| formula | system | theory | remark | maximum C-Mn-H angle [°] |
|---|---|---|---|---|
| gaseous MnH(CO)3 | name: tricarbonylhydridomanganese | ωB97X-D3(BJ) | a ground state's spin is unsure | 180 |